Computed values

## GeN4Si2 in P2_1/m, neutral Cu in an interstitial position, supercell size: 28 atoms, reference: pure elements
SevenNet-l3i5+D3(BJ) (machine-learned potential) results
defect formation energy: 2.0 eV